compound & case & method & quadrupole coupling eQVzz/h of ¹¹⁵In [MHz] & net spin on the atom (in its Voronoi cell) [electrons] \\
\hline
c-In2O3 & N_O-Ti_In complex, charge +3, spin 1/2, on the In site with 6 O at a mean 2.19 Å, about C1 symmetry, nucleus: In with 5 O at 2.11 to 2.18 Å, 2.63 Å from the atom with the most spin & PBEsol on HSE06 geometries & 270 & 0.013 \\